r²SCAN+rVV10 run on N2O adsorbed on bare θ-TaN(0001), ending in Ta, coverage 1.12 per nm², intact (remark: the surface is metastable, as it has a lower form; at best metastable, as a reacted form is lower in r2SCAN+rVV10) finished: shortest adsorbate–surface N–Ta distance = 2.10 Å, shortest adsorbate–surface O–Ta distance = 2.14 Å, largest change in d(N–N) from the free to the adsorbed molecule = 0.259 Å, largest N-O bond length change upon adsorption = 0.209 Å